monoclinic HfO2 (space group No. 14), nearest-neighbor S_O–Sr_Hf pair, charge -1, spin 1/2, on the O site with 3 Hf at a mean 2.08 Å, about C1 symmetry, nucleus: S with 2 O at 2.33 to 2.56 Å, 3 Hf at 2.44 to 2.73 Å and 1 Sr at 2.92 Å, part of the defect and with the most spin by r2SCAN on HSE06 geometries (remark: this charge is never the stable one; the isotropic part lacks core polarization) => isotropic hyperfine parameter a for ³³S 53.7 MHz, ³³S anisotropic hf interaction constant b (A_parallel = a_iso + 2b) 59.1 MHz
wurtzite AlN, nearest-neighbor S_N–V_Al pair, charge -1, spin 1/2, about C1 symmetry, nucleus: S with 3 Al at 2.21 to 2.24 Å, part of the defect, 3.0 Å from the atom with the most spin by PBEsol on HSE06 geometries (remark: the isotropic part lacks core polarization) => isotropic hyperfine parameter a for ³³S 9.48 MHz, ³³S anisotropic hf interaction constant b (A_parallel = a_iso + 2b) 4.78 MHz